| Formula | Symmetry | Method | Result |
|---|---|---|---|
| V2AgO6 | P-1 | HSE06 hybrid DFT | calculated minimum direct band gap 2.56 eV; crystallographic density D_x 4.03 g cm⁻³; decomposition energy (negative if stable) 53 meV/atom |
| Na4TeO5 | P-1 | HSE06 hybrid DFT | calculated minimum direct band gap 4.16 eV; calculated electronic band gap E_g with SOC included 4.03 eV |